Simulation summary

## Ag(111)/GeAsSe(001)
r2SCAN+rVV10 results
shortest distance across the interface: 2.68 Å
interface dipole potential: 0.180 eV

## MoP(10-11)/hexagonal Si3N4(10-10)
r2SCAN+rVV10 results
shortest distance across the interface: 1.68 Å
interface dipole potential: -0.764 eV

## NdPt2(111)/Ba3Nb2O8(0001)
r2SCAN+rVV10 results
shortest distance across the interface: 2.32 Å
interface dipole potential: 2.47 eV

## FeSn(10-10)/MgGeP2(101)
r2SCAN+rVV10 results
shortest distance across the interface: 2.32 Å
interface dipole potential: 0.0559 eV

## TiN(100)/FeSi(100)
r2SCAN+rVV10 results
shortest distance across the interface: 1.89 Å
interface dipole potential: -1.77 eV

## Yb(110)/TbNiSb(110)
r2SCAN+rVV10 results
shortest distance across the interface: 2.63 Å
interface dipole potential: -0.647 eV

## Pd(110)/BiCuS2(100), coincidence cell 2
r2SCAN+rVV10 results
shortest distance across the interface: 2.27 Å
interface dipole potential: 0.513 eV

## K2SnCl6(111)/Si(111)
r2SCAN+rVV10 results
shortest distance across the interface: 2.08 Å

## Fm-3m Al(100) on R-3m AgScO2(01-12)
r2SCAN+rVV10 results
shortest distance across the interface: 1.78 Å
interface dipole potential: 1.16 eV

## Fm-3m Ag(110) on I-42d ZnGeAs2(101), fit 2
r2SCAN+rVV10 results
shortest distance across the interface: 2.54 Å
interface dipole potential: -0.418 eV

## Fm-3m Ag(100) on Ima2 Sr2In2O5(100)
r2SCAN+rVV10 results
shortest distance across the interface: 2.20 Å

## NiB(111)/LaCuO2(01-12), coincidence cell 2
r2SCAN+rVV10 results
shortest distance across the interface: 1.35 Å
interface dipole potential: 0.855 eV

## BaAu2P4(001)/Ge(110)
r2SCAN+rVV10 results
shortest distance across the interface: 2.35 Å

## Fm-3m Al(111) on P-3m1 SrMg2As2(10-11)
r2SCAN+rVV10 results
shortest distance across the interface: 2.64 Å
interface dipole potential: 1.17 eV

## cubic NbN(100)/LaAsTe(001)
r2SCAN+rVV10 results
shortest distance across the interface: 2.62 Å
interface dipole potential: -0.770 eV

## NiB(010)/ZnTe(110)
r2SCAN+rVV10 results
shortest distance across the interface: 2.36 Å
interface dipole potential: 0.397 eV

## MoB2(10-14)/BaCu2Se2(100)
r2SCAN+rVV10 results
shortest distance across the interface: 2.05 Å
interface dipole potential: 0.0479 eV

## P6/mmm TaB2(10-12) on I-4 ZnIn2Te4(100)
r2SCAN+rVV10 results
shortest distance across the interface: 2.63 Å
interface dipole potential: -1.33 eV

## SrSn(010)/Bi2Se3O10(11-1)
r2SCAN+rVV10 results
shortest distance across the interface: 2.39 Å
interface dipole potential: -1.91 eV

## SrSn2As2(0001)/Ba2ZrO4(001)
r2SCAN+rVV10 results
shortest distance across the interface: 3.34 Å
interface dipole potential: 0.713 eV

## Ta(110)/Bi2Se3(0001)
r2SCAN+rVV10 results
shortest distance across the interface: 2.53 Å
interface dipole potential: -0.0482 eV

## Fm-3m Cu(100) on R-3m NaLuS2(10-14), fit 3
r2SCAN+rVV10 results
shortest distance across the interface: 2.49 Å
interface dipole potential: 1.35 eV

## MoP2(021)/MgAs4(100)
r2SCAN+rVV10 results
shortest distance across the interface: 2.27 Å
interface dipole potential: 0.369 eV

## LaRu2(111)/Ga4GeO8(20-1)
r2SCAN+rVV10 results
shortest distance across the interface: 2.23 Å
interface dipole potential: -3.26 eV